Compound  Space group  Case  Theory  Remark  Result
Al(CH₃)₂Cl_ad on the CoAl(110) facet terminated by both Al and Co and already bearing CO at a surface density of 6.6 nm⁻²  -  surface cell area 0.91 nm²  rev-vdW-DF2  this method missed its lab check on clean surfaces  adsorption energy E_ads (negative = bound) -1.03 eV
bixbyite In₂O₃  -  H at an interstitial site next to substitutional Zn on the In site, In site type: 6 × O at mean 2.19 Å, spin polarization 1 μB at q = +1 and 0 μB at q = 0, metastable minimum used for q = +1  DD-r²SCAN  such values missed their lab check  energy released on relaxing charge state +1 from the equilibrium geometry of charge state 0 to its own 0.72 eV; HR factor, q = +1, starting at the q = 0 geometry 22; effective phonon frequency ħΩ for charge state +1 in the +1/0 configuration coordinate diagram 26 meV; energy released on relaxing charge state 0 from the equilibrium geometry of charge state +1 to its own 1.40 eV; HR factor, q = 0, starting at the q = +1 geometry 38; effective phonon frequency ħΩ for charge state 0 in the +1/0 configuration coordinate diagram 34 meV
Pt(MeCp)Me3 adsorbed on bare θ-TaN(0001), ending in Ta  -  non-dissociative adsorption, θ = 1.12 nm⁻²  r²SCAN+rVV10  partly dissociated, with a bond stretched by over 18%; the surface is metastable, as it has a lower form; at best metastable, as a reacted form is lower in r2SCAN+rVV10  shortest Pt_ads–Ta_surf bond distance 2.55 angstrom; largest change in Pt-C bond length on adsorption 2.377 angstrom; largest adsorption-induced change in C-C bond length 0.146 angstrom; largest change in C-H bond length on adsorption 0.060 angstrom
a-InGaZnO (In:Ga:Zn = 1:3:2)  -  O atom (bonded to 3 Ga at 1.86 to 1.92 Å), non-defective cell, melt-quench realization 6  LAK on r²SCAN geometries  such values missed their lab check; a learned potential made the glass  ¹⁷O NMR quadrupolar coupling parameter C_Q 4.41 MHz
ZnSe  -  H at an interstitial site next to H at an interstitial site, charge 0, D2d symmetry, local vibrational mode: the 2nd highest of 3, mainly a rattling of the whole H2 molecule, 2-fold degenerate  r2SCAN  -  mode frequency (harmonic) 667 cm⁻¹; harmonic vibrational frequency (64-site supercell, single k-point) 672 cm⁻¹; harmonic vibrational frequency of the doubly deuterated defect (both H → D) 475 cm⁻¹
CuAu-I ordered InGaAs2  P-4m2  S on As's site next to a vacancy of Ga, In and Ga in alternate (001) planes (the real alloy is mostly random), charge -2  r2SCAN  such values missed their lab check, which had only other elements; one k-point can split like atoms by about 0.3 eV  initial-state ΔBE(Ga 2p) vs. defect-free crystal (single atom at r = 5.3 Å from defect center) -0.64 eV
short-circuited capacitor of orthorhombic Pca2_1 Hf₀.₅Zr₀.₅O₂(001) with TaC(001) electrodes  -  tFE = 8 cation layers, ordered cations, B1-TaC strained to the FE lattice, abrupt monodomain model, P vs. cubic fluorite  RPBE on r²SCAN+rVV10 geometries  not checked against measurements; the electrode is strained by up to 5.3%  E⊥ in the film (normal to the film plane, negative if opposing P) -8.0 MV/cm
α-cristobalite SiO2(101) with 4.9 single silanols per nm²  -  reaction O-Zr(C5H5)(NMe2)2* + H2 → O-ZrH(C5H5)(NMe2)* + HNMe2 (co-reactant's ligand exchange; following O-H* + ZrCp(NMe2)3 → O-Zr(C5H5)(NMe2)2* + HNMe2; the grafted Zr is bonded to one O of the surface), 1.63 nm² cell  HSE06-D3(BJ)//r²SCAN+rVV10 with a ωB97M-V cluster correction  not checked against measurements; other bonds change too  overall reaction energy ΔE (isolated reactants → isolated products) -0.58 eV; energy of reaction with all products still adsorbed, relative to the isolated reactants -0.21 eV
CdTe  -  vacancy on the Cd sublattice next to a vacancy on the Cd sublattice, minimum-energy configuration at every charge state  HSE06  the pair may not be bound; not checked against measurements  relaxation volume for q = -3, EF at the VBM -46.7 Å3; defect relaxation volume in charge state -3 at EF = E_CBM -88.0 Å3; minimum dE_f/dε over defect orientations for biaxial tensile strain in the (001) plane, q = -3, EF at the VBM 77 meV/%; maximum dE_f/dε over defect orientations for biaxial tensile strain in the (001) plane, q = -3, EF at the VBM 89 meV/%; lowest slope of formation energy vs. tensile strain among defect orientations, uniaxial stress along [110], charge -3, Fermi level at the valence band maximum 31 meV/%; formation energy change per unit tensile strain under [110] uniaxial stress, highest value over orientations, q = -3, EF at the valence band maximum 57 meV/%
a-Ga-Zn-O (cation ratio Ga:Zn = 1:5)  -  Zn atom (neighbours O at 1.94, 1.96 and 2.02 Å; nearest metal Zn at 2.54 Å; 2.83 Å from the defect) at an O vacancy holding one H (charge 0; as H on metal; the missing O was bonded to 2 Ga and 1 Zn; nearest metals Ga at 1.9 Å, Ga at 2.1 Å, Zn at 2.5 Å, Zn at 2.8 Å and Zn at 2.8 Å)  HSE06 on r²SCAN geometries  a learned potential made the glass; it may ionize in a larger cell; this form is never the stable one in HSE06  atomic s spin population ρs in the PAW sphere 0.050 electrons; p-electron spin moment of the atom within its PAW sphere 0.055 electrons; net spin of d character in the atom's projector augmented-wave sphere 0.017 electrons
MoSi₂(101̄1) surface reaction SiI₂OH* → SiIOH* + I* (hexagonal crystal structure, Si-terminated slab)  -  -  harmonic transition-state theory on optB88-vdW//rev-vdW-DF2  the same calculation in rev-vdW-DF2 missed its lab check on barriers; the surface itself rearranges; the barrier may be too low, as DFT didn't follow the whole path  log10(k_rev/s⁻¹) at 300 °C, per site at unit coverages 7.1
ferroelectric LiTaO₃  R3c  substitutional Pd on the Li site, Δμi = 0 for all elements, relative to the elemental phases  r²SCAN with HSE06 band edges  not checked against measurements  energy of defect formation with the Fermi level at the gap centre 4.56 eV; most stable charge state with the Fermi level at midgap 1 e
β-phase Ga₂O₃ (C2/m) doped on Ga sites to Bi/(Bi + Ga) = 1.67 at.% (6.3×10²⁰ Bi atoms/cm³)  -  periodically repeated neutral dopants, site with 6 O neighbors, r2SCAN lattice constants of the pristine host, no SOC  LAK on r²SCAN geometries  not checked against measurements  host-core-aligned shift of the valence band maximum (VBM) with doping -0.005 eV; retained spectral weight at the valence band maximum (VBM) 97 %; VBM weight on Bi 0.1 %; ΔE_CBM (doped minus undoped, host cores aligned) 0.169 eV; Bloch spectral weight of the CB edge 87 %; Bi-projected weight of the conduction-band edge 2.1 %
InGaZnO₄ (amorphous, low density, 5.24 g/cm³)  -  O atom (bonded to 2 Ga and 1 Zn; 3.87 Å from the defect) at an O vacancy with one H 4.2 Å away (charge -1; as H on metal; the missing O was bonded to 2 In and 1 Zn; the metals nearest to the vacant site are In at 1.6 Å, In at 1.8 Å, Zn at 2.2 Å, Zn at 2.6 Å and In at 3.4 Å)  r2SCAN  such values missed their lab check; a learned potential made the glass; metals trap two of the electrons, and in HSE06 such forms are almost never as stable as charge +1; the sign means little, as η is near 1  ¹⁷O NMR quadrupolar coupling parameter C_Q -3.90 MHz; η (EFG) 0.95
hydroxylated monoclinic ZrO2(-111), with 4.5 bridging OH per nm²  -  band of the bend of OH bonded to Hf and two Zr (the lower in wavenumber of 2 such; one mode per cell) at the reacting site after the step O-H* + O-HfCl3* → (O)2HfCl2* + HCl (earlier: HfCl4 binds at O-H and loses Cl as HCl), 1.3 nm² cell  r²SCAN+rVV10  not checked against measurements; the product may have lower forms  per-cell infrared absorption intensity for light polarized normal to the surface 11 km/mol
otherwise H-covered Si(110)  -  band of the Si-Si stretch of SiH3 bonded to Si (mixed with the Si-Si stretch of SiH2 bonded to two Si; motion of the slab's own bonds; one mode per cell) at the reacting site before the step Si2H5* → SiH* + SiH4(g) (at two bonded surface atoms (Si-Si2H5 and Si-H)), 1.3 nm² cell  PBEsol  -  average bond length for the stretching mode 2.342 angstrom
GaAs  -  vacancy on the As sublattice next to substitutional Be on the Ga site, spin magnetic moments of 0 and 1 μB in charge states +2 and +1, respectively  HISS  one charge is never the lowest (negative U); such barriers missed their lab check, and real ones can be far lower  classical thermal barrier for hole capture from the 1D configuration-coordinate model, starting charge state +1 0.03 eV; Eb (Marcus), hole capture, q = +1 0.07 eV
a-In-Zn-O (cation ratio In:Zn = 1:5)  -  Zn atom (with a share of the trapped electrons; neighbours O at 1.95 and 1.97 Å; nearest metal Zn at 2.36 Å; 2.09 Å from the defect) at an O vacancy (charge 0; the missing O was bonded to 1 In and 3 Zn; nearest metals Zn at 1.6 Å, Zn at 2.1 Å, Zn at 2.3 Å, In at 2.6 Å and Zn at 3.3 Å)  r2SCAN  a learned potential made the glass  sphere-projected s population difference for the same atom (defective minus defect-free) 0.15
SiO₂/GaN stack with interfaces on the polar GaN faces  -  O atom (bonded to 1 Si at 1.62 Å and 1 Ga at 1.82 Å with an angle of 125°; 2.7 Å from the defect's centre; 1.0 Å into the amorphous SiO2 from the interface at the Ga face (0001) of GaN) at an O vacancy (charge 0; 0.7 Å into the amorphous SiO2 from the interface at the Ga face (0001) of GaN) in a stack  HSE06  one small model of the interface  ground-state IAO charge of O -0.87 e
Ge  -  vacancy next to substitutional In, minimum-energy configuration at every charge state  HSE06  -  lowest eigenvalue of the elastic dipole tensor in charge state 0 (positive for lattice expansion) -15.7 eV; intermediate principal elastic dipole component, charge 0 (sign convention: positive = expansive) -5.7 eV; P1 in the 0 charge state (elastic dipole principal values ordered P1 ≥ P2 ≥ P3, positive for dilatation of the crystal) -0.6 eV
4H-SiC  -  Au at an interstitial site, 4H polytype, charge 0, spin 1/2, about C1 symmetry, nucleus: C with 3 Si at 1.81 to 1.90 Å and 1 Au at 2.01 Å, 2.43 Å from the atom with the most spin  HSE06  this charge is never the stable one  isotropic HFCC for ¹³C 23.8 MHz; dipolar ¹³C hyperfine coupling constant T (A∥ = a_iso + 2T) 7.36 MHz; integrated spin magnetization in the atom's Voronoi volume 0.072 electrons; s contribution to the site's PAW-sphere spin magnetisation 0.004 electrons; atomic p spin population ρp (PAW sphere) 0.038 electrons
polar orthorhombic (Pca21) HfO2 with Sc on 6.25% of the cation sites and compensating vacancies on 1.56% of the O sites  -  (111) film at -3% biaxial strain, one quasi-random Hf30Sc2O63 cell, lowest unconstrained path found for polarization reversal in 32 formula units  HSE06 on r²SCAN+rVV10 geometries  -  computed band-gap energy (at the transition state) 5.50 eV
a-In-Zn-O (cation ratio In:Zn = 5:1)  -  H on metal at interstitial H (charge -1)  HSE06 on r²SCAN geometries  such values missed their lab check, which had only other elements; a learned potential made the glass; some sites aren't minima in HSE06; some sites include a lasting rearrangement of the glass; most sites probably have a lower form  ²H nuclear quadrupole coupling constant C_Q (mean absolute value, 30 sites) 0.054 MHz; lowest absolute value of C_Q(²H) across 30 sites 0.027 MHz; largest absolute ²H quadrupole coupling constant C_Q among 30 sites 0.101 MHz; variability (1 SD) in the magnitude of the ²H QCC (C_Q) across 30 sites 0.017 MHz; average absolute quadrupolar coupling constant C_Q of H-2, 17 sites bonded to 2 In 0.057 MHz; average absolute quadrupolar coupling constant C_Q of H-2, 5 sites bonded to 3 In 0.049 MHz
p-OSG (SiCOH) with 2 CH3 per 3 Si (cell composition Si₂₇C₁₈O₄₅H₅₄)  -  reaction Si-O + H2S → Si-SH + H-O of one molecule with one Si-O bond, local geometry of one site selected for a low transition state: Si–O 1.61 Å, Si–O–Si 146°, 4 O nearest neighbours at the attacked Si, 2 Si at the leaving O  transition-state theory on r²SCAN+rVV10  not checked against measurements; the glass is a bond-switching model; may be several orders of magnitude too high; rough, as the saddle's unstable mode wasn't resolved; no tunnelling or back reaction  log10(k/s⁻¹) at 25 °C, with the molecule already next to the bond -20.6; base-10 logarithm of the per-bond reaction rate in s⁻¹ under equilibrium with the gas phase (p = 1 bar, T = 25 °C) -21.3
hexagonal La2O3  P-3m1  interstitial O, net spin 1 μB at charge +1 and 0 μB at charge 0  r2SCAN  one charge is never the lowest (negative U); one charge would lose its carrier to a band; such energies were too low in their lab check  vertical emission energy for radiative electron capture at charge state +1 3.48 eV
protolytic elimination of CH₄ from W(CH₃)₄(NH₂)₂ + NH₃ to form W(CH₃)₃(NH₂)₃ in the gas phase  -  -  ωB97X-D3(BJ)  -  distance between the newly bonded W and N atoms in the first product 2.00 angstrom; MBO of the newly formed W–N bond in product 1 1.22; net atomic charge of W in the first product by Hirshfeld partitioning 0.65 e; r(H–C) for the bond formed in the second product 1.10 angstrom; Mayer bond index for the H-C bond formed in the second product 1.00
In on Al's site near the interface of Al2O3 on As-terminated In0.5Ga0.5As(001)  -  0.2 Å into the amorphous Al2O3 from interface 1, the upper As-terminated (001) face of In0.5Ga0.5As against Al2O3, at a site bonded to 1 As + 4 O  HSE06  one site in one model; shallow levels aren't counted; includes a wider rearrangement of the stack  energetically favoured charge state with EF at the top of the In₀.₅Ga₀.₅As valence band 0.00 e; most stable defect charge when the Fermi energy is at the bottom of the In₀.₅Ga₀.₅As conduction band -1 e
reaction Al(acac)Cl2* → Al(acac)Cl* + Cl* on Al/Cu-terminated θ-CuAl2(101)  -  acac: acetylacetonate  harmonic transition-state theory on rev-vdW-DF2  this method missed its lab check on barriers; no saddle, as the path falls straight to the products  log10 of the forward rate constant in s⁻¹ at 200 °C 12.6; log10 of the forward rate constant in s⁻¹ at 300 °C 12.6; log10 of the forward rate constant in s⁻¹ at 400 °C 12.6; log10(k_rev/s⁻¹) at 300 °C, per site at unit coverages 8.3; log10 of the reaction probability per gas-surface collision at 300 °C 0.0
(110) surface of tungsten, initially bare, with 7.1 fluorine atoms added per square nanometer  -  recoil ejection of WF from the surface, single trajectory, E_recoil = 11.99 eV, whole-group kick of WF (shared ligands counted) outward along the normal, 10 W-W + 1 W-F + 1 F-W anchoring bonds, W depth 1.55 Å below the highest atom, 0.85 nm² cell at 0 K  r²SCAN molecular dynamics  -  WF kinetic energy perpendicular to the surface at 16.02 fs 10.56 eV; WF kinetic energy perpendicular to the surface at 33.33 fs 8.23 eV; WF kinetic energy perpendicular to the surface at 51.21 fs 6.44 eV; WF kinetic energy perpendicular to the surface at 74.23 fs 4.56 eV; WF kinetic energy perpendicular to the surface at 100.27 fs 2.95 eV; WF kinetic energy perpendicular to the surface at 134.67 fs 1.67 eV
the reaction CH3CCHC(CH3)O* → CH3C(O)CHCCH2* + H* on Al/Cu-terminated η2-CuAl(001) (axes b < c < a)  -  -  RPBE//rev-vdW-DF2  -  forward activation barrier from the adsorbed reactant 0.71 eV
diffusion of the substitutional Cl–Al-vacancy pair along the Σ3 (112)[11̄0] STGB of CsCl-type RhAl  -  -  r2SCAN  not checked against measurements  defect formation energy at the boundary minus that of the same defect in bulk RhAl -1.28 eV
amorphous HfO₂ with 6.7 OH/nm²  -  gain peak (mostly the O-H stretch of OH bonded to two Hf; the higher in wavenumber of 2 such) in the infrared difference spectrum (after less before, reacting groups only, field normal to the surface, 20 cm-1 line width) of the step O-HfCl3* + H2O → O-HfCl2(OH)* + HCl (earlier: HfCl4 binds at O-H and loses Cl as HCl), cell area 1.2 nm²  r²SCAN+rVV10  such values missed their lab check in r2SCAN+rVV10; one small patch, and a learned potential made the glass; the product may have lower forms  harmonic normal-mode frequency 3848 cm⁻¹